Calculated properties

When orthorhombic K2YTe2F in Cmmm is calculated with MS2, the hole conductivity effective mass (directional harmonic mean) is 0.568 m₀.
When alpha-cristobalite-like CO2 in P41212 (ε_biax = -1.2% in the (001) plane) is calculated with GGA-PBEsol, the hole conductivity effective mass (directional harmonic mean) is 1.397 m₀, the strain-induced change in total energy is 2.679 meV per atom and the direction-averaged in-plane stress σip (positive for tension) is -4.160 GPa.
When rhombohedral indium aluminum oxide (In3AlO6) in R3 is calculated with GGA-PBEsol (remark: doubtful), the hole conductivity effective mass (directional harmonic mean) is 2.502 m₀.
We ran GGA-PBEsol on orthorhombic MgCdHF3 in Cmcm (ε_biax = +0.5% in the (001) plane) (remark: doubtful) and found that its hole conductivity effective mass (directional harmonic mean) is 2.400 m₀.
We ran GGA-PBEsol on orthorhombic Ba3B2As4 in P212121 (ε_biax = +1% in the (010) plane) and found that its hole conductivity effective mass (directional harmonic mean) is 2.380 m₀, its strain-induced change in total energy is 0.874 meV per atom and its direction-averaged in-plane stress σip (positive for tension) is 0.457 GPa.
When orthorhombic AgAlSeS in I212121 is calculated with GGA-PBEsol (remark: doubtful), the hole conductivity effective mass (directional harmonic mean) is 1.083 m₀.
We ran mBJ on rhombohedral MgZnGe2O6 in R3 (uniaxial strain ε = +2.4% along [11-20]) (remark: doubtful) and found that its hole conductivity effective mass (directional harmonic mean) is 2.314 m₀.
When orthorhombic barium yttrium indium selenide (Ba2YInSe5) in Cmc21 (ε_biax = +4.5% in the (001) plane) is calculated with GGA-PBEsol, the hole conductivity effective mass (directional harmonic mean) is 0.482 m₀, the strain-induced change in total energy is 20.92 meV per atom and the direction-averaged in-plane stress σip (positive for tension) is 2.528 GPa.
We ran GGA-PBE on monoclinic TaNb2PO10 in Pm (remark: doubtful) and found that its hole conductivity effective mass (directional harmonic mean) is 7.226 m₀.
We ran revPBE on rhombohedral BaTiO3 (remark: doubtful) and found that its hole conductivity effective mass (directional harmonic mean) is 1.186 m₀.
When pyrite-type MgF2 (at p = 5 GPa) is calculated with GGA-PBE (remark: doubtful), the hole conductivity effective mass (directional harmonic mean) is 2.947 m₀.
When tetragonal strontium lanthanum gallium oxide (SrLaGaO4) in I4mm (ε_biax = +1.5% in the (110) plane) is calculated with WC (remark: doubtful), the hole conductivity effective mass (directional harmonic mean) is 1.287 m₀.
We ran r²SCAN on tetragonal HfGeO4 in P-4m2 (remark: doubtful) and found that its hole conductivity effective mass (directional harmonic mean) is 1.630 m₀.
When tetragonal K3BaSe2Br in P4/mmm is calculated with DFT-LDA (remark: doubtful), the hole conductivity effective mass (directional harmonic mean) is 0.496 m₀.
When tetragonal magnesium zinc oxide (Mg2ZnO3) in I4/mmm (+1.6% biaxial (001) strain at constant perpendicular cell length) is calculated with GGA-PBEsol, the hole conductivity effective mass (directional harmonic mean) is 0.868 m₀, the strain-induced change in total energy is 5.204 meV per atom and the direction-averaged in-plane stress σip (positive for tension) is 5.640 GPa.
When monoclinic cadmium magnesium telluride (CdMg3Te4) in Cm is calculated with LAK, the hole conductivity effective mass (directional harmonic mean) is 0.436 m₀.
We ran GGA-PBE on orthorhombic tungsten molybdenum telluride (WMo3Te8) in Imm2 (ε_biax = -1% in the (010) plane) and found that its hole conductivity effective mass (directional harmonic mean) is 0.655 m₀.
We ran GGA-PBEsol on cubic Be4SeS3 in P-43m and found that its hole conductivity effective mass (directional harmonic mean) is 0.420 m₀.
We ran rev-vdW-DF2 on monoclinic Ge4SSe2Te in Pm (uniaxial [010] strain of +1%, laterally clamped) and found that its hole conductivity effective mass (directional harmonic mean) is 0.638 m₀, its strain-induced change in total energy is 0.546 meV per atom and its uniaxial stress (tension positive) is 0.822 GPa.
We ran r²SCAN on triclinic rubidium silver indium bromide (RbAgIn2Br8) in P-1 (remark: doubtful) and found that its hole conductivity effective mass (directional harmonic mean) is 1.769 m₀.
When trigonal lanthanum scandium oxide (LaScO3) in P3m1 (at p = 8 GPa) is calculated with GGA-PBEsol (remark: doubtful), the hole conductivity effective mass (directional harmonic mean) is 2.212 m₀.
When monoclinic sodium tantalum niobium oxide (Na2TaNbO6) in C2 is calculated with GGA-PBEsol, the hole conductivity effective mass (directional harmonic mean) is 2.381 m₀.
When rhombohedral lanthanum lutetium aluminum oxide (LaLuAl2O6) in R3 (+1% biaxial (0001) strain at constant perpendicular cell length) is calculated with GGA-PBE (remark: doubtful), the hole conductivity effective mass (directional harmonic mean) is 0.992 m₀.
We ran GGA-PBEsol on Pb5STe4 in I4/mmm (+2% biaxial strain in the (001) plane) (remark: doubtful) and found that its hole conductivity effective mass (directional harmonic mean) is 0.124 m₀.